* initially bare HfO$_{2}$($\bar{1}$11) (monoclinic phase), 10.7 O/nm² exchanged, 2 F in for every O out, A = 1.31 nm² per surface cell: r2SCAN+rVV10 (remark: a rebuilt layer, which a real surface needn't reach) mean Bader charge on the unmodified surface, lifted Hf bonded to 6 added F 2.69 e, ⟨q$_{Bader}$⟩ after modification, lifted surface Hf bonded to 6 added F 2.87 e